crystal & space group & functional & remark & energy of mixing from TiFe2Sn and HfFe2Sn in the Fm-3m structure [meV/atom] \\
\hline
HfTi₂Fe₆Sn₃ & Immm & SCAN & doubtful: it includes the strain energy of another functional's geometry & 6.280 \\